First-principles data

AgGeSiP3 [No. 8], V_Ge defect by r2SCAN with HSE06 band edges (remark: further charges may be stable) => trap level E_t − E_v (0/−) 0.12 eV, trap depth E_c − E_t (0/−) 0.20 eV, trap level E_t − E_v (−/2−) 0.18 eV, trap depth E_c − E_t (−/2−) 0.13 eV
CuTa2(P2O7)3 [P21/c] by r²SCAN => m(Cu) 0.78 μ_B
GaZn2PN4 (001) [No. 82], terminated by a half layer of N over ZnGa, from the bulk band edges by r²SCAN => ionisation energy 5.6 eV
InCuSrS3 [No. 11], V_S defect, 2e (0.78, 0.25, 0.47) by DD-RSH-CAM => trap level E_t − E_v (2+/0) 1.10 eV, trap depth E_c − E_t (2+/0) 1.23 eV
gallium(III) arsenide, Sn hopping between interstitial positions, zinc-blende, doubly positive by RPA+ on HSE06's orbitals => activation energy for 3D migration 1.20 eV
Ge2MoF8 [No. 2] by r2SCAN+U+rVV10 => formation enthalpy -2.4 eV atom⁻¹
C5H10N7NaO2 [P-1], (010) surface, ending in H over O by r2SCAN+rVV10 => surface energy γ 0.3 J m⁻²
Sc0.25Y0.75B12 [Fm-3m], random alloy by r²SCAN => ΔH_mix 0.6 meV/atom, regular solution parameter Ω 0.042 eV per shared site, density 3.31 g/cm³, relative volume of mixing ΔV_mix/V_Vegard 0.0 %
Ag5KS3 [No. 190], V_Ag defect, 6g (0.47, 0, 0) by r2SCAN with HSE06 band edges => trap level E_t − E_v (+/0) 0.12 eV, trap depth E_c − E_t (+/0) 1.09 eV, trap level E_t − E_v (0/−) 0.14 eV, trap depth E_c − E_t (0/−) 1.06 eV
MgCa4Se5 (10-110) [No. 166], terminated by MgCa4Se5 over MgCa4Se5, from the bulk band edges by r2SCAN+rVV10 => electron affinity 2.5 eV
diamond cubic elemental silicon, O_i–Ge_Si center by HSE06 => total magnetic moment in charge state 0 0 μ_B
beta-lutetium disilicate, N_O defect, Wyckoff 2c, x = 0, y = 0, z = 0.5 by HSE06 => zero-phonon line (ZPL) for electron capture at q = 0 3.67 eV, Franck-Condon shift d_FC for capture of an electron by a center of charge 0 1.33 eV, average phonon energy for electron capture in charge state 0 86 meV, Huang–Rhys factor (lower bound) for electron capture in the 0 charge state 15.5, classical electron capture barrier for charge state 0 1.03 eV, emission peak energy for radiative electron capture in charge state 0 2.34 eV
ordered Hf0.5Zr0.5O2 [No. 2], Al_Zr defect by r2SCAN with HSE06 band edges => trap level E_t − E_v (0/−) 1.20 eV, trap depth E_c − E_t (0/−) 4.18 eV
Zr2N2S [P-3m1], (01-11) surface, ending in N over Zr by r²SCAN => theoretical surface gap 0.89 eV
FeB-type CuY (100) [No. 62], terminated by Y over Cu by r²SCAN => work function Φ 2.6 eV
SnAg2Te2S [No. 36], V_Ag defect, in the growth limit that most favours this defect by r2SCAN+rVV10 with HSE06 band edges => defect formation energy at the valence band maximum (q = 0) 0.57 eV, defect formation energy at the valence band maximum (q = -1) 0.63 eV
Ni2CuAgF8 (110) [No. 65], terminated by 2 F over 2 Ni and, on the other side, terminated by 2 F over AgCu by r²SCAN => average surface formation energy 0.60 J m⁻², mean direction-averaged surface stress (tensile positive) 1.2 N/m
BiGaF6 [R-3], (01-12) surface, ending in F over 2 F by r²SCAN => surface energy γ 0.4 J m⁻²
Al12Mn5Eu2 [No. 166], dilute Sb solute by r²SCAN (remark: it replaces Al; with a chemical potential of -0.16 eV for the replaced atom) => enthalpy of dissolution of the solute from its elemental form 0.44 eV
wolframite-type NiMoO4 [P2/c], Ni migration by the vacancy mechanism, charge: 2, path: the easiest by r2SCAN+U on a learned potential's paths => E_m 1.91 eV
ilmenite-type VCuO3 (0001) [No. 148], terminated by Cu over 3 O by r²SCAN => surface energy γ 0.5 J m⁻²
BiYO3 [No. 161], Fe_Y defect by r2SCAN with HSE06 band edges (remark: further charges may be stable) => trap level E_t − E_v (2−/3−) 3.69 eV, trap depth E_c − E_t (2−/3−) 0.61 eV
rhombohedral BaTiO3 [R3m], Ta on Ti's site by r2SCAN with HSE06 band edges (remark: further charges may be stable) => zero-phonon line for hole capture in charge state 0 3.53 eV, reorganization energy for hole capture by the q = 0 defect 0.50 eV, average phonon energy ⟨ħω⟩ for hole trapping at a defect of charge 0 74 meV, lower limit of the Huang-Rhys parameter for hole capture at q = 0 6.7, classical hole capture barrier (q = 0) 4.59 eV, luminescence peak if a centre of charge 0 captures a hole radiatively 3.03 eV
Ca3SnS4 [P4/mmm], (001) surface, ending in half a plane of SnS over CaS, from the bulk band edges by r²SCAN => ionisation energy 4.2 eV
monoclinic lanthanum orthotantalate, Co_Ta defect by r2SCAN with HSE06 band edges => emission bandwidth at room temperature for hole capture by a center of charge -3 0.61 eV
LaHBr2 [No. 194] by r2SCAN+rVV10 => theoretical band gap energy E_g of the free-standing monolayer 4.36 eV, theoretical minimum direct band gap of the monolayer 4.46 eV
Al6Sr2O11 [No. 58], Sr_i defect, in the growth limit that most favours this defect by r2SCAN with HSE06 band edges => defect formation energy at the valence band maximum (q = +2) -5.21 eV
InNi2Tm4Ge4 (010) [No. 12], terminated by InNi2Tm4Ge4 over InNi2Tm4Ge4 by r²SCAN => work function Φ 4.0 eV
InAu4Hf (20-1) [No. 12], terminated by a half layer of Au2In over HfAu2 by r²SCAN => outward displacement of the outermost In atoms relative to the slab centre -0.17 Å
Cu2MoSe4 [P-42m], Se vacancy, in the growth that favours it most by r2SCAN+rVV10 with HSE06 band edges => ΔH_f (E_F = E_VBM + E_g/2) 2.77 eV
MgAg2GeS4 (110) [No. 82], terminated by a half layer of AgMg over S, from the bulk band edges by r²SCAN => ionisation energy 6.5 eV
Bi4AgF13 [No. 82], H_i defect by DD-RSH-CAM => trap level E_t − E_v (+/−) 5.45 eV, trap depth E_c − E_t (+/−) 2.53 eV